Simulation summary

## polar o-phase (Pca21) HfO2 (001) film with 6 layers of metal ions and vacuum on both sides, polar axis along c, uptake of 2 H2O per face per 26 Å² cell, face polarity as cut
LDA on r2SCAN+rVV10 geometries results
remark: not checked against measurements
E(parent bulk) − E(monoclinic P21/c bulk): 48.6 meV per cation